Simulation summary

Q: What does r²SCAN give for Au₅Zn [P4/mmm, #123] (remark: metallic, and in good metals electrons carry most of the heat)?
A: The bulk over shear modulus is 7.84, the longitudinal sound speed is 3.16 km/s, the transverse sound speed is 1.04 km/s, the mean sound speed is 1.19 km/s, the Debye temperature is 138 K and the minimum lattice thermal conductivity is 0.44 W/(m K).

Task: estimate the r²SCAN result for YCuSn₂ [P4/nmm, #129].
Answer: states at the Fermi level per eV per atom of its element (Y 4d) 0.63, states at the Fermi level per eV per atom of its element (Cu 3d) 0.11, states at the Fermi level per eV per atom of its element (Sn 5s) 0.038 and states at the Fermi level per eV per atom of its element (Sn 5p) 0.43

Task: estimate the HSE result for SbBr₅Cl₆ [P-1, #2].
Answer: calculated least direct gap 2.63 eV, calculated band gap with spin-orbit coupling 2.52 eV and calculated least direct gap with spin-orbit coupling 2.59 eV

Task: estimate the r²SCAN result for YMn₂Se₄ [Cmcm, #63].
Answer: nearest neighbours (Mn–Se) 2.54 Å and nearest neighbours (Y–Se) 2.83 Å

Task: estimate the r2SCAN+rVV10 result for Ba₂PtBi₃ [Fmmm, #69].
Answer: volume 35 Å³/atom

Q: What does r2SCAN shifted to the HSE06 gap give for calcium diphosphate [C2/m, #12]?
A: The onset of direct absorption at 1 per μm is 7.83 eV, the calculated onset above band gap is 0.66 eV, the onset of direct absorption at 10 per μm is 8.67 eV, the direct absorption at 589 nm is 0.00 per μm and the efficiency of an ideal solar cell 0.5 μm thick by direct absorption is 0.0 %.

Q: What does r²SCAN give for CeMgSi₂ [I4₁/amd, #141]?
A: The calculated band gap is 0.0 eV.

Q: What does r²SCAN give for CaYPt2P2 [P-3m1]?
A: The formation energy is -1.4 eV/atom.

Q: What does r2SCAN+U give for NaMnNpBr6 [P-31c]?
A: The mean Bader charge (Na) is 0.89 e, the mean Bader charge (Mn) is 1.37 e, the mean Bader charge (Np) is 2.01 e and the mean Bader charge (Br) is -0.71 e.

Task: estimate the r2SCAN+rVV10 result for CaBi₂F₁₂ [P-1, #2].
Answer: elastic constant (C11) 30.5 GPa, elastic constant (C12) 8.3 GPa, elastic constant (C13) 13.2 GPa, elastic constant (C22) 34.6 GPa, elastic constant (C23) 20.6 GPa and elastic constant (C33) 38.7 GPa

Q: What does HSE give for CdPtSn₂O₆ [Cmmm, #65]?
A: The calculated least direct gap is 1.47 eV, the calculated band gap with spin-orbit coupling is 0.11 eV and the calculated least direct gap with spin-orbit coupling is 1.17 eV.

Q: What does r2SCAN+rVV10 give for Sb₂XeF₁₂ [P2₁, #4]?
A: The nearest neighbours (Sb–F) is 1.86 Å and the nearest neighbours (Xe–F) is 1.90 Å.

Q: What does r²SCAN give for Y₃RhZn₈ [R3m, #160]?
A: The states at the Fermi level per eV per atom of its element (Y 4d) is 0.80, the states at the Fermi level per eV per atom of its element (Rh 4d) is 0.54 and the states at the Fermi level per eV per atom of its element (Zn 3d) is 0.011.

Task: estimate the HSE result for indium monoselenide [C2/m, #12].
Answer: calculated band gap 1.9 eV
Measurements on InSe (phase not stated) find a band gap of 1.25 eV.

Q: What does r²SCAN give for Cs3MgZn2F9 [P-3m1]?
A: The volume is 15 Å³/atom.

Q: What does HSE give for C₁₆H₁₀Br₂O₃ [P-1, #2]?
A: The calculated least direct gap is 3.42 eV and the calculated band gap with spin-orbit coupling is 3.40 eV.